First-principles data

| crystal | system | theory | remark | result |
|---|---|---|---|---|
| tetragonal P42/nmc HfO2 with La substituting 12.5% of the cation sites and charge-compensating vacancies on 3.12% of the O sites | epitaxially strained to the (001) plane of the polar phase at +2% biaxial strain, in its own lowest-energy orientation, single Hf28La4O62 SQS | r2SCAN+rVV10 | the tetragonal cell is distorted, and is tetragonal only on average | mean Bader charge of La 2.15 e; mean Bader charge of Hf 2.72 e; mean Bader charge of O -1.37 e |
| tetragonal (P42/nmc) ZrO2 co-doped with 12.5 at.% La and 6.25 at.% Mo (cation basis) | fully relaxed, single Zr26La4Mo2O64 SQS | r2SCAN+rVV10 | the tetragonal cell is distorted, and is tetragonal only on average | mean Bader charge of La 2.16 e; mean Bader charge of Zr 2.69 e; mean Bader charge of Mo 2.84 e; mean Bader charge of O -1.32 e |